Simulation summary

Calculations on shear displacement of 1/2[1-11] across the (110) slip plane in tungsten disilicide [I4/mmm, #139] (glide-plane interlayer distance 2.29 Å, biaxially compressed by 2% parallel to the slip plane) with RPBE on r2SCAN geometries (remark: not checked against measurements) yield an unstable stacking energy, atoms relaxed only perpendicular to the fault plane of 2319 mJ/m².
Calculations on shear displacement of 1/6[11-2] across the (111) slip plane in gallium antimonide [F-43m, #216] (glide set, free-hole concentration of 10×10²⁰ cm⁻³) with HSE06 on r2SCAN geometries (remark: not checked against measurements; the cell has little or no gap) yield an unstable stacking energy, atoms relaxed only perpendicular to the fault plane of 854 mJ/m² and a generalized stacking fault energy (GSFE) at the end of the slip path, relaxed only normal to the fault plane of 35.5 mJ/m².
Calculations on shear displacement of 1/6[11-2] across the (111) slip plane in gallium phosphide [F-43m, #216] (slip between the narrowly spaced planes (glide set), 3% out-of-plane tension, p–V-type work against that constant normal stress counted) with HSE06 on r2SCAN geometries (remark: not checked against measurements) yield an unstable stacking energy, atoms relaxed only perpendicular to the fault plane of 1331 mJ/m² and a generalized stacking fault energy (GSFE) at the end of the slip path, relaxed only normal to the fault plane of 23.7 mJ/m².
With LDA on r2SCAN geometries, we obtain for slip by 1/2[1-10] on (110) in PtAl2 [Fm-3m] (between atomic planes 2.09 Å apart) (remark: not checked against measurements) an unstable stacking-fault energy, also relaxed sideways of 887 mJ/m².
With r2SCAN meta-GGA, we obtain for shear displacement of 1/3[11-20] across the (0001) slip plane in tungsten carbide [P-6m2, #187] (remark: not checked against measurements) an unstable stacking energy, atoms relaxed only perpendicular to the fault plane of 4533 mJ/m², a position of the unstable stacking fault as a fraction of the slip vector (normal relaxation only) of 0.5 and a τ_max (relaxed only along the normal) of 54.92 GPa.
With r2SCAN meta-GGA, we obtain for shear displacement of 1/2[1-10] across the (111) slip plane in gallium arsenide [F-43m, #216] (shuffle plane, 3% compression along the slip-plane normal, work done against that constant stress included) (remark: not checked against measurements) an unstable stacking-fault energy, also relaxed sideways of 1231 mJ/m² and a position of the unstable stacking fault as a fraction of the slip vector (normal and lateral relaxation) of 0.5.
Calculations on slip by 1/3[2-1-10] on (0001) in InN [P63mc] (in the shuffle set) with HSE06 on r2SCAN geometries (remark: not checked against measurements; the cell has little or no gap) yield an unstable stacking energy, atoms relaxed only perpendicular to the fault plane of 1642 mJ/m².
Calculations on shear displacement of 1/3[2-1-10] across the (0001) slip plane in silicon carbide [P6_3mc, #186] (4H polytype, shuffle set, 3% compressive strain normal to the slip plane, work against the constant normal stress included) with PBEsol on r2SCAN geometries (remark: not checked against measurements) yield an unstable stacking energy, atoms relaxed only perpendicular to the fault plane of 4005 mJ/m².
With PBEsol on r2SCAN geometries, we obtain for slip by [0001] on (10-10) in InAs [P63mc] (between atomic planes 2.49 Å apart) (remark: not checked against measurements; the true top may lie between two points) an unstable stacking energy, atoms relaxed only perpendicular to the fault plane of 1070 mJ/m².
With HSE06 on r2SCAN geometries, we obtain for shear displacement of 1/2[1-10] across the (111) slip plane in zinc selenide [F-43m, #216] (glide-type plane, not shuffle) (remark: not checked against measurements) an unstable stacking energy, atoms relaxed only perpendicular to the fault plane of 2488 mJ/m².
Calculations on shear displacement of 1/6[-1-12] across the (111) slip plane in niobium carbide [Fm-3m, #225] with PBEsol on r2SCAN geometries (remark: not checked against measurements) yield an unstable stacking energy, atoms relaxed only perpendicular to the fault plane of 1697 mJ/m² and a generalized stacking fault energy (GSFE) at the end of the slip path, relaxed only normal to the fault plane of 792 mJ/m².
Calculations on shear displacement of 1/2[1-10] across the (111) slip plane in boron arsenide [F-43m, #216] (slip between the widely spaced atomic planes (shuffle)) with HSE06 on r2SCAN geometries (remark: not checked against measurements) yield an unstable stacking energy, atoms relaxed only perpendicular to the fault plane of 3365 mJ/m².
With LDA on r2SCAN geometries, we obtain for shear displacement of 1/2[1-10] across the (111) slip plane in cadmium sulfide [F-43m, #216] (glide-type plane, not shuffle) (remark: not checked against measurements) an unstable stacking energy, atoms relaxed only perpendicular to the fault plane of 2311 mJ/m².
With LDA on r2SCAN geometries, we obtain for shear displacement of 1/2[11-1] across the (112) slip plane in niobium [Im-3m, #229] (remark: not checked against measurements) an unstable stacking energy, atoms relaxed only perpendicular to the fault plane of 851 mJ/m².
Calculations on slip by 1/2[1-10] on (111) in ZnS [F-43m] (in the shuffle set, under 3% compressive strain along the plane's normal, counting the work against that constant stress) with HSE06 on r2SCAN geometries (remark: not checked against measurements) yield an unstable stacking energy, atoms relaxed only perpendicular to the fault plane of 962 mJ/m².
With LDA on r2SCAN geometries, we obtain for shear displacement of 1/2[1-10] across the (111) slip plane in aluminum antimonide [F-43m, #216] (glide-type plane, not shuffle) (remark: not checked against measurements) an unstable stacking energy, atoms relaxed only perpendicular to the fault plane of 2917 mJ/m².
Calculations on shear displacement of 1/2[110] across the (001) slip plane in silicon [Fd-3m, #227] (d = 1.36 Å between the atomic planes on either side of the cut) with LDA on r2SCAN geometries (remark: not checked against measurements) yield an unstable stacking energy, atoms relaxed only perpendicular to the fault plane of 2508 mJ/m².
With HSE06 on r2SCAN geometries, we obtain for slip by 1/2[1-10] on (111) in BN [F-43m] (in the glide set) (remark: not checked against measurements) an unstable stacking energy, atoms relaxed only perpendicular to the fault plane of 12283 mJ/m².
Calculations on shear displacement of 1/2[1-10] across the (111) slip plane in Ga1 Ni3 [Pm-3m, #221] (d = 2.04 Å between the atomic planes on either side of the cut) with r2SCAN meta-GGA (remark: not checked against measurements) yield an unstable stacking energy, atoms relaxed only perpendicular to the fault plane of 790 mJ/m², a position of the unstable stacking fault as a fraction of the slip vector (normal relaxation only) of 0.53, a τ_max (relaxed only along the normal) of 9.55 GPa and a generalized stacking fault energy (GSFE) at the end of the slip path, relaxed only normal to the fault plane of 169 mJ/m².
Calculations on shear displacement of 1/3[1-100] across the (0001) slip plane in zirconium [P6_3/mmc, #194] with PBEsol on r2SCAN geometries (remark: not checked against measurements) yield an unstable stacking energy, atoms relaxed only perpendicular to the fault plane of 254 mJ/m² and a generalized stacking fault energy (GSFE) at the end of the slip path, relaxed only normal to the fault plane of 206 mJ/m².
Calculations on slip by [100] on (001) in CoSi [P213] (between atomic planes 1.28 Å apart) with LDA on r2SCAN geometries (remark: not checked against measurements) yield an unstable stacking-fault energy, also relaxed sideways of 2026 mJ/m².
With PBEsol on r2SCAN geometries, we obtain for shear displacement of 1/2[1-10] across the (111) slip plane in indium phosphide [F-43m, #216] (shuffle plane, 2% in-plane biaxial compression) (remark: not checked against measurements) an unstable stacking energy, atoms relaxed only perpendicular to the fault plane of 834 mJ/m².
Calculations on shear displacement of 1/2[1-11] across the (121) slip plane in copper dialuminide [I4/mcm, #140] (d = 1.17 Å between the atomic planes on either side of the cut) with PBEsol on r2SCAN geometries (remark: not checked against measurements) yield an unstable stacking energy, atoms relaxed only perpendicular to the fault plane of 1018 mJ/m².
With r2SCAN meta-GGA, we obtain for shear displacement of 1/3[11-20] across the (0001) slip plane in hafnium diboride [P6/mmm, #191] (d = 1.74 Å between the atomic planes on either side of the cut) (remark: not checked against measurements) an unstable stacking-fault energy, also relaxed sideways of 3089 mJ/m² and a position of the unstable stacking fault as a fraction of the slip vector (normal and lateral relaxation) of 0.37.
With r2SCAN meta-GGA, we obtain for shear displacement of 1/2[110] across the (001) slip plane in boron phosphide [F-43m, #216] (d = 1.13 Å between the atomic planes on either side of the cut) (remark: not checked against measurements) an unstable stacking energy, atoms relaxed only perpendicular to the fault plane of 6264 mJ/m², a position of the unstable stacking fault as a fraction of the slip vector (normal relaxation only) of 0.5 and a τ_max (relaxed only along the normal) of 76.39 GPa.
Calculations on shear displacement of 1/3[2-1-10] across the (0001) slip plane in zinc oxide [P6_3mc, #186] (slip between the widely spaced atomic planes (shuffle)) with r2SCAN meta-GGA (remark: not checked against measurements) yield an unstable stacking energy, atoms relaxed only perpendicular to the fault plane of 1148 mJ/m², a position of the unstable stacking fault as a fraction of the slip vector (normal relaxation only) of 0.5 and a τ_max (relaxed only along the normal) of 11.91 GPa.
With PBEsol on r2SCAN geometries, we obtain for glide by [0001] on the (11-20) slip plane of Au1 Sn1 [P6_3/mmc, #194] (d = 2.18 Å between the atomic planes on either side of the cut) (remark: not checked against measurements) an unstable stacking-fault energy, also relaxed sideways of 486 mJ/m².
Calculations on shear displacement of 1/2[1-10] across the (111) slip plane in titanium nitride [Fm-3m, #225] with PBEsol on r2SCAN geometries (remark: not checked against measurements) yield an unstable stacking energy, atoms relaxed only perpendicular to the fault plane of 2506 mJ/m².
Calculations on shear displacement of 1/2[1-10] across the (111) slip plane in nickel disilicide [Fm-3m, #225] (glide-plane interlayer distance 1.52 Å, biaxially compressed by 2% parallel to the slip plane) with PBEsol on r2SCAN geometries (remark: not checked against measurements; the true top may lie between two points) yield an unstable stacking-fault energy, also relaxed sideways of 769 mJ/m².
Calculations on slip by 1/2[1-10] on (110) in Ge [Fd-3m] with HSE06 on r2SCAN geometries (remark: not checked against measurements) yield an unstable stacking energy, atoms relaxed only perpendicular to the fault plane of 1797 mJ/m².
With LDA on r2SCAN geometries, we obtain for shear displacement of 1/3[-12-10] across the (10-10) slip plane in osmium [P6_3/mmc, #194] (3% out-of-plane tensile strain, with work against the resulting constant stress counted in the energy) (remark: not checked against measurements; the true top may lie between two points) an unstable stacking-fault energy, also relaxed sideways of 1144 mJ/m².
With LDA on r2SCAN geometries, we obtain for glide by [100] on the (001) slip plane of hafnium disilicide [Cmcm, #63] (interplanar spacing at the slip plane 1.82 Å, lattice parameters c < a < b) (remark: not checked against measurements) an unstable stacking energy, atoms relaxed only perpendicular to the fault plane of 2017 mJ/m².